Calculated properties

a Ge dangling bond (backed by three Ge) with added H near the interface of SiO2 on Ge(001), 1.0 Å into the Ge from interface 2 by r2SCAN (remark: one site in one model; a lower structure may be missing; not checked against measurements) => E_bind (E_F at Ge VBM, relative to interstitial H at 7.0 Å depth in Ge, positive = bound) 1.87 eV, binding energy relative to interstitial H at a depth of 7.0 Å in the Ge (positive if bound) with the Fermi level at Ge midgap 1.87 eV, binding energy relative to interstitial H at a depth of 7.0 Å in the Ge (positive if bound) with the Fermi level at the Ge conduction band minimum 1.71 eV